crystal  symmetry  system  method  remark  result
formation of cyclo[C(CH3)CH2CH2CH2CHCH]* and H* from cyclo[C(CH3)CH2CH2CH2CH2CH]* on the Mo(110) facet  -  -  optB88-vdW//rev-vdW-DF2  not checked against measurements  energy of reaction with all species adsorbed separately -0.52 eV
aqueous [Cd(C3H4N2)(H2O)5]²⁺ ion  -  octahedral, singlet, ligand bound by 1 ring N, protonated at ring N; ligand, in any protonation state: pyrazole  ωB97M-V/SMD//B3LYP-D4 with no outer waters  -  IAO charge on Cd 1.58 e; intrinsic atomic orbital charge on the pyrazole ligand 0.10 e; IAO charge per coordinated H2O (avg.) 0.06 e; partial charge on the most positive H atom from intrinsic atomic orbital analysis 0.433 e
dissociation of adsorbed CH3CNHCH3 into adsorbed CH3CNHCH2 and H on Ru(0001)  -  -  RPBE//rev-vdW-DF2  -  transition-state energy relative to the adsorbed reactant 0.93 eV
amorphous 4:2:3 indium-gallium-zinc oxide  -  O atom (bonded to 1 In, 1 Ga and 1 Zn; to 1 In, 2 Ga and 1 Zn without the defect; 2.45 Å from the defect) at an O vacancy holding one H (charge +1; as H on metal; the missing O was bonded to 1 In, 1 Ga and 1 Zn; nearest metals Ga at 2.0 Å, Zn at 2.0 Å, In at 2.2 Å, In at 3.2 Å and In at 3.3 Å)  HSE06 on r²SCAN geometries  such values missed their lab check; a learned potential made the glass; includes a lasting rearrangement of the glass  ¹⁷O quadrupole coupling C_Q (eQV_zz/h) 4.97 MHz
amorphous SiO2 with a surface OH concentration of 4.1 × 10¹⁴ cm⁻²  -  etch step (*O)2SiF2 + HF(g) + H2O(g) → (*O)SiF3 + *OH + H2O(g) (HF breaking the Si-O back bond, with H2O as the proton's relay), site with one Si atom initially bonded to two F (1.58, 1.58 Å) and two O (1.59, 1.61 Å), 1.45 nm² surface cell  rev-vdW-DF2//r²SCAN+rVV10  not checked against measurements; one patch of a glass that a learned potential made; one site of one small amorphous model; the reference surface relaxed to a lower form; the surface is metastable, as it has a lower form  ΔEco-ads of the two molecules prior to reaction (negative means binding) -1.22 eV; ΔE_rxn (separated reactants → separated products) -0.30 eV; overall reaction energy at the most favorable site found, separated reactants to separated products -0.53 eV; energy change from the separated reactants to the products as adsorbed, desorption not included -0.99 eV
dissociation of adsorbed CF3C(O)CC(O)CF2O into adsorbed CF3C(O)CC(O)CFO and F on Cu(111)  -  -  optB88-vdW//rev-vdW-DF2  the same calculation in rev-vdW-DF2 missed its lab check  transition-state energy relative to the adsorbed reactant 0.24 eV
alpha-Al2O3  R-3c  Li on Al's site, charge -2, no free-carrier scattering, 1e20 defects/cm³, averaged over directions  PBEsol (partly with r²SCAN force constants) + T-matrix and Boltzmann transport  the same calculation in r2SCAN missed its lab check on dopants that give free carriers; the defect's scattering is probably a little low  drop in κ_lat at T = 300 K 11 %; increase in thermal resistivity at 300 K 3.2 m K/kW
rhombohedral SrCu2Ga  R-3m  -  PBEsol + Boltzmann transport with electron-phonon scattering  the same calculation in r2SCAN missed its lab check  electron-phonon resistivity at 295 K along [100] 9.60 μΩ·cm; c-axis phonon-limited resistivity at 295 K 63.7 μΩ·cm; phonon-limited ρ (295 K, from direction-averaged σ) 13.4 μΩ·cm; electron mean free path λ at 295 K, from the ρλ product and the phonon-limited resistivity 8.09 nm